{"formula": "adsorbate-free Ru(0001) against non-crystalline Si3N4 with 4.3 NH2 and 4.3 NH per square nanometre", "case": "initial uptake of bis(ethylcyclopentadienyl)ruthenium after the inhibitor benzotriazole (100 Pa; a full layer wherever it stays), precursor gas at 10 Pa", "xc": "transition-state theory on optB88-vdW//r²SCAN+rVV10 (no better than guessing on published processes)", "remark": "r2SCAN+rVV10 missed its lab check on sticking probabilities; first steps on ideal surfaces, not a film's selectivity; one patch of a glass that a learned potential made; the slab has a lower form; this approach missed its lab check on selectivity; uptake on Ru(0001) may be too high; uptake on Si3N4 may be too low", "log10 of the uptake rate ratio of Ru(0001) to Si3N4 at 150 °C": 69.6, "log10 of the uptake rate ratio of Ru(0001) to Si3N4 at 250 °C": 57.4, "log10 of the uptake rate ratio of Ru(0001) to Si3N4 at 350 °C": 48.9}